Formula	Space group	Theory	Remark	Calculated energy band gap [eV]
YCuPb	P6₃mc, no. 186	HSE06 hybrid DFT	-	0.00
MoPt2Ge2Si	Pmc21	HSE06 hybrid DFT	-	0.00
Th2Al2C3	Pnnm	r2SCAN meta-GGA	-	0.00
Cs2KInI4	P2/m	HSE06 hybrid DFT	-	3.51
PuHSe	P6̄m2, no. 187	HSE06 hybrid DFT	-	1.25
C₈H₁₈S₂Te	C2/c, no. 15	r²SCAN+rVV10	-	2.91
half-Heusler HfCoBi	-	r2SCAN meta-GGA	-	1.13
BiSc4Te3	I4/mmm	r²SCAN+rVV10	-	0.00
CoPd₂Pt₅	I4/mmm, no. 139	r2SCAN meta-GGA	-	0.00
In3P	R-3m	HSE06 hybrid DFT	-	0.00
double perovskite barium erbium niobate	-	HSE06 hybrid DFT	4f levels left out	4.50
KAu₃SeS	P3m1, no. 156	HSE06 hybrid DFT	-	1.77
NaYO₂ (sodium yttrium oxide)	C2/c, no. 15	HSE06 hybrid DFT	-	5.96
ordered TiFeRuGa₀.₅Al₀.₅	P4̄m2, no. 115	HSE06 hybrid DFT	-	0.33
TlCdO(PO₄)	C2/c, no. 15	HSE06 hybrid DFT	-	2.74
ordered Ba₀.₅Ca₀.₅CuP	P3̄m1, no. 164	HSE06 hybrid DFT	-	0.00